Simulation summary

Crystal	Space group	System	Method	Remark	Calculated energy gap [eV]	expt.
triclinic Co2SrGeO6	P-1	spin-paired calculation	r2SCAN+U	-	2.72	-
CoHfSnO6	P42nm	-	r2SCAN+U+rVV10	-	1.08	-
orthorhombic SnInSiN3	Pmn21	-	r2SCAN+rVV10	-	1.35	-
luzonite-type Ga3InAs4	-	-	HSE06	-	1.00	In0.25Ga0.75As (alloy, F-43m): band gap 1.18 eV (film, strained on GaAs, optical measurement)
tetragonal InErCs2Br6	I4/m	-	HSE06	4f levels left out	3.52	-
orthorhombic CrNaP2S6	Fdd2	-	r2SCAN	-	2.13	-
monoclinic CrGe4	C2	-	r2SCAN	-	0.00	-
monoclinic Al3Mg3N5	P21/c	start: r²SCAN	GW (G₀W₀@r2SCAN)	-	4.02	-